Relaxed structures from a DFT study of these cases:
- the reaction Sn* + CH3SH(g) → Sn(SCH3)* + H* (on O) at a top Sn atom (originally bonded to 5 O) on bare rutile SnO2(110)
- a top Sn atom (originally bonded to 5 O) carrying 1 SCH3 (the surface has 1 H on its O atoms) on bare rutile SnO2(110)

They can include metastable forms and reference structures, such as a clean host or a free molecule. Learned potentials proposed many of the starting structures, and made any amorphous part.

A slab (CH4O96SSn48), relaxed in r2SCAN+rVV10 with the first 72 atoms held:
150
Lattice="11.7086 0 0 4.0184 10.9974 0 0 0 32.5" pbc="T T F"
O 7.163 0.916 6
O 9.784 2.749 6
O 12.405 4.582 6
O 3.318 6.415 6
O 5.939 8.248 6
O 8.56 10.081 6
Sn 5.852 0 7.164
Sn 8.473 1.833 7.164
Sn 11.095 3.666 7.164
Sn 13.716 5.498 7.164
Sn 4.628 7.331 7.164
Sn 7.25 9.164 7.164
O 9.682 0.104 7.285
O 4.644 1.728 7.286
O 12.303 1.937 7.285
O 7.265 3.561 7.286
O 3.216 3.77 7.285
O 9.886 5.394 7.286
O 5.837 5.603 7.285
O 12.507 7.226 7.286
O 8.458 7.436 7.285
O 3.42 9.059 7.286
O 11.079 9.269 7.285
O 6.041 10.892 7.286
Sn 11.706 0 7.57
Sn 2.619 1.833 7.57
Sn 5.24 3.666 7.57
Sn 7.861 5.498 7.57
Sn 10.482 7.331 7.57
Sn 13.104 9.164 7.57
O 7.163 0.916 8.616
O 9.784 2.749 8.616
O 12.405 4.582 8.616
O 3.318 6.415 8.616
O 5.939 8.248 8.616
O 8.56 10.08 8.616
O 11.706 0 9.556
O 2.619 1.833 9.556
O 5.24 3.666 9.556
O 7.861 5.499 9.556
O 10.482 7.332 9.556
O 13.103 9.165 9.556
Sn 7.163 0.916 10.634
Sn 9.784 2.749 10.634
Sn 12.405 4.582 10.634
Sn 3.317 6.415 10.634
Sn 5.939 8.248 10.634
Sn 8.56 10.081 10.634
O 9.226 0.756 10.745
O 5.099 1.077 10.744
O 11.847 2.589 10.745
O 7.72 2.91 10.744
O 2.76 4.421 10.745
O 10.341 4.743 10.744
O 5.381 6.254 10.745
O 12.962 6.576 10.744
O 8.002 8.087 10.745
O 3.875 8.409 10.744
O 10.623 9.92 10.745
O 6.496 10.242 10.744
Sn 1.308 0.916 10.898
Sn 3.929 2.749 10.898
Sn 6.551 4.582 10.898
Sn 9.172 6.415 10.898
Sn 11.793 8.248 10.898
Sn 14.414 10.081 10.898
O 11.706 0 12.166
O 2.619 1.833 12.166
O 5.24 3.666 12.166
O 7.861 5.498 12.166
O 10.482 7.331 12.166
O 13.104 9.164 12.166
O 7.156 0.921 12.713
O 9.818 2.758 12.726
O 3.297 6.386 12.724
O 5.938 8.256 12.713
O 8.556 10.087 12.72
O 12.411 4.572 12.753
Sn 5.855 -0.001 13.985
Sn 8.482 1.837 13.96
Sn 4.622 7.326 13.957
Sn 7.249 9.162 13.985
O 9.639 0.157 14.126
O 7.31 3.507 14.115
Sn 11.112 3.679 14.061
Sn 13.696 5.484 14.059
O 5.801 5.661 14.127
O 8.415 7.494 14.133
O 3.456 9.001 14.115
O 11.04 9.329 14.135
O 4.68 1.67 14.152
Sn 2.621 1.829 14.247
O 12.275 1.983 14.184
Sn 5.253 3.668 14.225
O 3.183 3.812 14.184
O 9.922 5.344 14.154
O 12.541 7.175 14.155
Sn 13.103 9.162 14.247
O 6.082 10.838 14.152
Sn 15.717 10.989 14.227
Sn 7.863 5.499 14.251
Sn 10.481 7.332 14.25
O 7.158 0.924 15.324
O 9.756 2.727 15.314
O 3.343 6.442 15.307
O 5.935 8.254 15.323
O 8.56 10.082 15.328
O 12.402 4.583 15.438
O 5.322 3.643 16.236
O 4.003 10.925 16.238
O 2.654 1.777 16.303
O 7.838 5.517 16.269
O 10.45 7.377 16.265
O 13.096 9.192 16.266
Sn 7.153 0.919 17.307
Sn 9.771 2.733 17.293
Sn 3.338 6.422 17.283
Sn 5.944 8.256 17.306
Sn 8.571 10.067 17.306
O 2.808 4.475 17.423
O 11.78 2.565 17.477
Sn 12.404 4.588 17.547
O 10.317 4.656 17.496
O 13.053 6.568 17.51
O 9.175 0.796 17.6
Sn 1.246 0.881 17.603
O 5.108 1.025 17.62
Sn 3.98 2.797 17.594
O 7.745 2.844 17.621
O 5.358 6.316 17.595
O 7.961 8.148 17.619
O 3.93 8.361 17.612
O 10.584 9.986 17.618
O 6.545 10.214 17.617
Sn 6.569 4.595 17.729
Sn 9.185 6.393 17.711
Sn 11.806 8.235 17.692
Sn 14.397 10.065 17.732
O 2.594 1.874 18.886
O 5.218 3.669 18.863
O 7.86 5.517 18.899
O 10.519 7.293 18.867
O 13.094 9.15 18.898
O 4.034 10.992 18.866
H 2.132 2.534 19.466
S 12.538 4.267 19.978
H 2.953 5.458 20.099
H 13.249 6.578 20.234
C 13.656 5.604 20.503
H 13.723 5.538 21.588

A slab (CH4O96SSn48), relaxed in r2SCAN+rVV10 with the first 72 atoms held:
150
Lattice="11.7086 0 0 4.0184 10.9974 0 0 0 32.5" pbc="T T F"
O 7.163 0.916 6
O 9.784 2.749 6
O 12.405 4.582 6
O 3.318 6.415 6
O 5.939 8.248 6
O 8.56 10.081 6
Sn 5.852 0 7.164
Sn 8.473 1.833 7.164
Sn 11.095 3.666 7.164
Sn 13.716 5.498 7.164
Sn 4.628 7.331 7.164
Sn 7.25 9.164 7.164
O 9.682 0.104 7.285
O 4.644 1.728 7.286
O 12.303 1.937 7.285
O 7.265 3.561 7.286
O 3.216 3.77 7.285
O 9.886 5.394 7.286
O 5.837 5.603 7.285
O 12.507 7.226 7.286
O 8.458 7.436 7.285
O 3.42 9.059 7.286
O 11.079 9.269 7.285
O 6.041 10.892 7.286
Sn 11.706 0 7.57
Sn 2.619 1.833 7.57
Sn 5.24 3.666 7.57
Sn 7.861 5.498 7.57
Sn 10.482 7.331 7.57
Sn 13.104 9.164 7.57
O 7.163 0.916 8.616
O 9.784 2.749 8.616
O 12.405 4.582 8.616
O 3.318 6.415 8.616
O 5.939 8.248 8.616
O 8.56 10.08 8.616
O 11.706 0 9.556
O 2.619 1.833 9.556
O 5.24 3.666 9.556
O 7.861 5.499 9.556
O 10.482 7.332 9.556
O 13.103 9.165 9.556
Sn 7.163 0.916 10.634
Sn 9.784 2.749 10.634
Sn 12.405 4.582 10.634
Sn 3.317 6.415 10.634
Sn 5.939 8.248 10.634
Sn 8.56 10.081 10.634
O 9.226 0.756 10.745
O 5.099 1.077 10.744
O 11.847 2.589 10.745
O 7.72 2.91 10.744
O 2.76 4.421 10.745
O 10.341 4.743 10.744
O 5.381 6.254 10.745
O 12.962 6.576 10.744
O 8.002 8.087 10.745
O 3.875 8.409 10.744
O 10.623 9.92 10.745
O 6.496 10.242 10.744
Sn 1.308 0.916 10.898
Sn 3.929 2.749 10.898
Sn 6.551 4.582 10.898
Sn 9.172 6.415 10.898
Sn 11.793 8.248 10.898
Sn 14.414 10.081 10.898
O 11.706 0 12.166
O 2.619 1.833 12.166
O 5.24 3.666 12.166
O 7.861 5.498 12.166
O 10.482 7.331 12.166
O 13.104 9.164 12.166
O 7.156 0.926 12.712
O 9.806 2.779 12.73
O 3.293 6.386 12.725
O 5.946 8.239 12.712
O 8.555 10.091 12.72
O 12.41 4.573 12.759
Sn 5.855 0.001 13.983
Sn 8.486 1.84 13.958
Sn 4.618 7.327 13.952
Sn 7.247 9.164 13.987
O 9.642 0.16 14.127
Sn 11.117 3.682 14.08
Sn 13.69 5.482 14.068
O 8.419 7.499 14.126
O 3.457 9.003 14.125
O 11.04 9.331 14.133
O 6.075 10.828 14.124
O 4.687 1.678 14.159
Sn 2.61 1.826 14.225
O 12.262 1.983 14.151
O 7.298 3.51 14.156
Sn 5.245 3.664 14.243
O 3.192 3.817 14.189
O 9.924 5.348 14.156
Sn 7.867 5.506 14.221
O 5.795 5.65 14.156
O 12.542 7.178 14.16
Sn 13.105 9.167 14.244
Sn 15.72 10.993 14.25
Sn 10.484 7.336 14.251
O 7.167 0.922 15.314
O 9.749 2.732 15.323
O 3.344 6.439 15.304
O 5.936 8.235 15.321
O 8.558 10.086 15.331
O 12.413 4.58 15.465
O 2.613 1.761 16.23
O 7.851 5.551 16.233
O 5.286 3.636 16.314
O 10.454 7.384 16.266
O 13.094 9.206 16.262
O 4.014 10.95 16.268
Sn 7.163 0.91 17.291
Sn 9.774 2.749 17.304
Sn 3.318 6.437 17.273
Sn 5.946 8.246 17.303
Sn 8.551 10.089 17.313
O 11.768 2.578 17.498
O 2.836 4.494 17.48
O 10.303 4.679 17.486
O 13.041 6.575 17.52
O 9.17 0.818 17.616
O 5.134 1.052 17.596
Sn 3.861 2.722 17.58
O 7.724 2.86 17.604
Sn 6.608 4.623 17.607
Sn 12.407 4.58 17.614
O 5.348 6.291 17.619
O 7.965 8.143 17.609
O 3.932 8.353 17.612
O 10.569 9.987 17.616
O 6.532 10.188 17.611
Sn 1.267 0.906 17.714
Sn 9.189 6.413 17.707
Sn 11.805 8.25 17.688
Sn 14.406 10.079 17.724
O 2.622 1.846 18.837
O 5.275 3.605 18.889
O 7.833 5.509 18.866
O 10.493 7.335 18.872
O 13.087 9.173 18.887
O 4.013 10.968 18.902
H 5.01 3.942 19.751
S 12.528 4.341 20.042
H 13.517 6.563 20.354
H 11.742 6.604 20.451
C 12.633 6.033 20.705
H 12.708 5.908 21.785

A slab (CH4O96SSn48), relaxed in r2SCAN+rVV10 with the first 72 atoms held:
150
Lattice="11.7086 0 0 4.0184 10.9974 0 0 0 32.5" pbc="T T F"
O 7.163 0.916 6
O 9.784 2.749 6
O 12.405 4.582 6
O 3.318 6.415 6
O 5.939 8.248 6
O 8.56 10.081 6
Sn 5.852 0 7.164
Sn 8.473 1.833 7.164
Sn 11.095 3.666 7.164
Sn 13.716 5.498 7.164
Sn 4.628 7.331 7.164
Sn 7.25 9.164 7.164
O 9.682 0.104 7.285
O 4.644 1.728 7.286
O 12.303 1.937 7.285
O 7.265 3.561 7.286
O 3.216 3.77 7.285
O 9.886 5.394 7.286
O 5.837 5.603 7.285
O 12.507 7.226 7.286
O 8.458 7.436 7.285
O 3.42 9.059 7.286
O 11.079 9.269 7.285
O 6.041 10.892 7.286
Sn 11.706 0 7.57
Sn 2.619 1.833 7.57
Sn 5.24 3.666 7.57
Sn 7.861 5.498 7.57
Sn 10.482 7.331 7.57
Sn 13.104 9.164 7.57
O 7.163 0.916 8.616
O 9.784 2.749 8.616
O 12.405 4.582 8.616
O 3.318 6.415 8.616
O 5.939 8.248 8.616
O 8.56 10.08 8.616
O 11.706 0 9.556
O 2.619 1.833 9.556
O 5.24 3.666 9.556
O 7.861 5.499 9.556
O 10.482 7.332 9.556
O 13.103 9.165 9.556
Sn 7.163 0.916 10.634
Sn 9.784 2.749 10.634
Sn 12.405 4.582 10.634
Sn 3.317 6.415 10.634
Sn 5.939 8.248 10.634
Sn 8.56 10.081 10.634
O 9.226 0.756 10.745
O 5.099 1.077 10.744
O 11.847 2.589 10.745
O 7.72 2.91 10.744
O 2.76 4.421 10.745
O 10.341 4.743 10.744
O 5.381 6.254 10.745
O 12.962 6.576 10.744
O 8.002 8.087 10.745
O 3.875 8.409 10.744
O 10.623 9.92 10.745
O 6.496 10.242 10.744
Sn 1.308 0.916 10.898
Sn 3.929 2.749 10.898
Sn 6.551 4.582 10.898
Sn 9.172 6.415 10.898
Sn 11.793 8.248 10.898
Sn 14.414 10.081 10.898
O 11.706 0 12.166
O 2.619 1.833 12.166
O 5.24 3.666 12.166
O 7.861 5.498 12.166
O 10.482 7.331 12.166
O 13.104 9.164 12.166
O 7.171 0.908 12.718
O 9.805 2.749 12.723
O 12.424 4.606 12.745
O 3.291 6.408 12.747
O 5.914 8.244 12.724
O 8.566 10.071 12.718
Sn 5.852 0 13.983
Sn 8.483 1.84 13.977
Sn 11.113 3.678 14.007
Sn 4.61 7.317 14.012
Sn 7.24 9.157 13.977
O 9.646 0.162 14.149
O 4.688 1.666 14.125
O 12.272 1.988 14.139
O 7.314 3.504 14.118
O 9.913 5.34 14.134
Sn 2.008 5.498 14.107
O 5.804 5.652 14.147
O 8.403 7.489 14.109
O 6.081 10.83 14.111
Sn 0.007 0.005 14.224
Sn 2.623 1.827 14.243
Sn 5.247 3.662 14.239
O 3.187 3.812 14.159
Sn 7.859 5.496 14.249
O 12.536 7.193 14.182
Sn 10.468 7.327 14.218
O 3.448 9.016 14.174
Sn 13.105 9.171 14.241
O 11.044 9.329 14.157
O 7.167 0.919 15.324
O 9.78 2.739 15.335
O 5.94 8.26 15.335
O 8.558 10.076 15.328
O 12.355 4.559 15.381
O 3.362 6.443 15.387
O 0.033 0.024 16.244
O 5.341 3.584 16.248
O 10.344 7.387 16.219
O 2.667 1.709 16.254
O 7.861 5.491 16.275
O 13.069 9.279 16.301
O 12.945 6.616 17.145
O 2.759 4.389 17.152
Sn 7.164 0.929 17.298
Sn 9.802 2.758 17.316
Sn 5.921 8.25 17.316
Sn 8.556 10.072 17.308
Sn 12.446 4.621 17.444
Sn 3.287 6.358 17.45
Sn 11.731 8.206 17.526
O 9.193 0.791 17.626
O 5.145 1.005 17.633
O 11.808 2.639 17.622
Sn 3.932 2.754 17.627
O 7.777 2.846 17.646
O 10.375 4.691 17.612
O 5.355 6.325 17.612
O 7.956 8.143 17.637
O 3.89 8.368 17.619
O 10.607 9.971 17.601
Sn 14.478 10.118 17.606
O 6.531 10.185 17.642
Sn 1.325 0.936 17.726
Sn 6.55 4.588 17.709
Sn 9.155 6.397 17.729
O 5.183 3.71 18.847
O 10.541 7.317 18.831
O 2.618 1.906 18.869
O 7.852 5.489 18.906
O 13.077 9.152 18.867
O 15.716 10.989 18.874
S 13.671 5.763 19.659
H 13.36 8.665 19.651
H 2.656 3.566 20.385
C 2.85 4.583 20.723
H 3.919 4.774 20.668
H 2.477 4.732 21.735

A slab (CH4O96SSn48), relaxed in r2SCAN+rVV10 with the first 72 atoms held:
150
Lattice="11.7086 0 0 4.0184 10.9974 0 0 0 32.5" pbc="T T F"
O 7.163 0.916 6
O 9.784 2.749 6
O 12.405 4.582 6
O 3.318 6.415 6
O 5.939 8.248 6
O 8.56 10.081 6
Sn 5.852 0 7.164
Sn 8.473 1.833 7.164
Sn 11.095 3.666 7.164
Sn 13.716 5.498 7.164
Sn 4.628 7.331 7.164
Sn 7.25 9.164 7.164
O 9.682 0.104 7.285
O 4.644 1.728 7.286
O 12.303 1.937 7.285
O 7.265 3.561 7.286
O 3.216 3.77 7.285
O 9.886 5.394 7.286
O 5.837 5.603 7.285
O 12.507 7.226 7.286
O 8.458 7.436 7.285
O 3.42 9.059 7.286
O 11.079 9.269 7.285
O 6.041 10.892 7.286
Sn 11.706 0 7.57
Sn 2.619 1.833 7.57
Sn 5.24 3.666 7.57
Sn 7.861 5.498 7.57
Sn 10.482 7.331 7.57
Sn 13.104 9.164 7.57
O 7.163 0.916 8.616
O 9.784 2.749 8.616
O 12.405 4.582 8.616
O 3.318 6.415 8.616
O 5.939 8.248 8.616
O 8.56 10.08 8.616
O 11.706 0 9.556
O 2.619 1.833 9.556
O 5.24 3.666 9.556
O 7.861 5.499 9.556
O 10.482 7.332 9.556
O 13.103 9.165 9.556
Sn 7.163 0.916 10.634
Sn 9.784 2.749 10.634
Sn 12.405 4.582 10.634
Sn 3.317 6.415 10.634
Sn 5.939 8.248 10.634
Sn 8.56 10.081 10.634
O 9.226 0.756 10.745
O 5.099 1.077 10.744
O 11.847 2.589 10.745
O 7.72 2.91 10.744
O 2.76 4.421 10.745
O 10.341 4.743 10.744
O 5.381 6.254 10.745
O 12.962 6.576 10.744
O 8.002 8.087 10.745
O 3.875 8.409 10.744
O 10.623 9.92 10.745
O 6.496 10.242 10.744
Sn 1.308 0.916 10.898
Sn 3.929 2.749 10.898
Sn 6.551 4.582 10.898
Sn 9.172 6.415 10.898
Sn 11.793 8.248 10.898
Sn 14.414 10.081 10.898
O 11.706 0 12.166
O 2.619 1.833 12.166
O 5.24 3.666 12.166
O 7.861 5.498 12.166
O 10.482 7.331 12.166
O 13.104 9.164 12.166
O 7.154 0.933 12.713
O 9.805 2.786 12.728
O 3.29 6.39 12.729
O 5.941 8.243 12.711
O 8.562 10.076 12.719
O 12.394 4.595 12.76
Sn 5.853 0.005 13.986
Sn 8.484 1.842 13.956
Sn 4.614 7.325 13.957
Sn 7.245 9.166 13.983
O 9.643 0.164 14.115
O 4.682 1.67 14.129
Sn 11.118 3.684 14.078
O 3.176 3.819 14.145
Sn 13.689 5.485 14.079
O 5.803 5.657 14.143
O 3.457 9.004 14.134
O 11.042 9.338 14.113
O 6.079 10.833 14.136
Sn 11.703 -0.001 14.244
Sn 2.614 1.833 14.249
O 12.266 1.986 14.151
O 7.302 3.516 14.164
Sn 5.231 3.664 14.222
O 9.908 5.351 14.196
Sn 7.854 5.503 14.242
O 12.545 7.185 14.156
Sn 10.488 7.344 14.223
O 8.411 7.489 14.151
Sn 13.105 9.175 14.25
O 7.168 0.925 15.321
O 9.759 2.719 15.313
O 3.365 6.413 15.322
O 5.936 8.239 15.312
O 8.564 10.074 15.328
O 12.407 4.578 15.465
O 5.225 3.64 16.236
O 10.466 7.432 16.225
O 2.639 1.802 16.262
O 7.795 5.545 16.311
O 13.089 9.24 16.267
O 4.017 10.966 16.261
Sn 7.158 0.918 17.304
Sn 9.787 2.736 17.288
Sn 3.321 6.421 17.303
Sn 5.934 8.259 17.29
Sn 8.565 10.08 17.31
O 10.26 4.689 17.43
O 13.032 6.601 17.41
O 11.773 2.601 17.517
O 9.166 0.819 17.628
O 5.138 1.029 17.59
O 7.749 2.88 17.607
O 2.785 4.501 17.585
Sn 6.487 4.546 17.611
Sn 12.387 4.609 17.627
O 5.372 6.311 17.62
Sn 9.228 6.45 17.566
O 7.962 8.121 17.607
O 3.926 8.353 17.602
O 10.581 9.977 17.629
O 6.546 10.181 17.595
Sn 1.29 0.922 17.685
Sn 3.907 2.752 17.705
Sn 11.83 8.257 17.71
Sn 14.417 10.088 17.724
O 10.486 7.293 18.826
O 2.62 1.805 18.864
O 5.267 3.649 18.87
O 7.831 5.556 18.887
O 13.111 9.179 18.899
O 4.034 10.987 18.883
H 8.123 5.193 19.73
S 12.071 4.871 20.036
H 2.502 3.837 20.601
H 1.185 2.651 20.657
C 1.46 3.68 20.867
H 13.035 3.891 21.929
